Calculated properties

When a (010) slab of MgCd2Hg2Te5 in Imm2, orthorhombic (film thickness 4.6 Å) is calculated with PBEsol, the EA is 3.69 eV. When a (100) slab of BaMgS2 in Pmmn, orthorhombic (film thickness 12.5 Å) is calculated with HISS, the EA is 1.73 eV. We ran r2SCAN on a (010) slab of InGa3P2As2 in Cm, monoclinic (film thickness 8.0 Å) and found that its EA is 3.94 eV. We ran r2SCAN+rVV10 on the (100) surface of Mg3ZnO4 in P4/nmm (7.5 Å film) and found that its EA is 2.98 eV. When a (11-20) slab of Ba2AuO2I in R-3m, rhombohedral (film thickness 8.7 Å) is calculated with BEEF-vdW, the EA is 2.27 eV. When a (11-20) slab of Li4SrAs2 in R-3m, rhombohedral (film thickness 4.4 Å) is calculated with HSE06, the EA is 2.10 eV. When a (11-20) slab of ZnGaAsS in R3m, rhombohedral (film thickness 9.8 Å) is calculated with r2SCAN+D3(BJ), the EA is 3.69 eV. When the (11-20) surface of InAl3PAs3 in P3m1 (8.1 Å film) is calculated with r2SCAN+D3(BJ), the EA is 3.68 eV. When a 2D slab of Ge2O3 is calculated with PBEsol, the EA is 2.25 eV. When a (100) slab of Mg2ZnS2Se in Cmc21, orthorhombic (film thickness 17.9 Å) is calculated with PBEsol, the EA is 3.30 eV. We ran r2SCAN on a (010) slab of CuHg2InSe4 in Cm, monoclinic (film thickness 4.2 Å) and found that its EA is 3.90 eV. We ran r2SCAN on a (11-20) slab of ordered In0.2Ga0.8P in R3m, rhombohedral (film thickness 5.9 Å) and found that its EA is 4.85 eV. We ran PBEsol on a (100) slab of ordered GaP0.2Sb0.8 in Imm2, orthorhombic (film thickness 4.2 Å) and found that its EA is 3.89 eV. We ran PBEsol on a 2D slab of PtSSe (remark: doubtful) and found that its EA is 4.31 eV. When a (110) slab of Ag2Cr2SnS6 in C2/m, monoclinic (film thickness 10.3 Å) is calculated with PBEsol, the EA is 5.12 eV. We ran HISS on the (110) surface of Sr3BeN2O in P4/mmm (13.2 Å film) and found that its EA is 1.35 eV. When a (100) slab of Pb4GeSe5 in I4, tetragonal (film thickness 9.5 Å) is calculated with LDA, the EA is 3.87 eV. We ran LDA on a (0001) slab of Bi2Se3 in R-3c, rhombohedral (film thickness 6.5 Å) and found that its EA is 4.25 eV. We ran r2SCAN+D3(BJ) on the (100) surface of MgZnSe2 in Pmn21 (8.2 Å film) and found that its EA is 3.39 eV. When a (11-20) slab of MgBeZnTe3 in P3m1, trigonal (film thickness 4.2 Å) is calculated with HSE06, the EA is 3.21 eV. We ran HISS on a (100) slab of CaTl2Br4 in C2/m, monoclinic (film thickness 18.3 Å) and found that its EA is 2.53 eV. When a (010)-oriented film of Ge3O4 (approximately 12 Å thick, with S on the outermost O sites) is calculated with HISS, the EA is 3.79 eV. When a (010) slab of Tl2Cu2ZrS4 in C2/m, monoclinic (film thickness 5.6 Å) is calculated with r2SCAN, the EA is 3.49 eV. When a 2D slab of VPtSe4 in C2/m, monoclinic (layer number N = 1) is calculated with BEEF-vdW (remark: doubtful: the cells may differ in a second way, such as a distortion that only some of them made, so their differences needn't come from the stated change), the EA is 4.91 eV.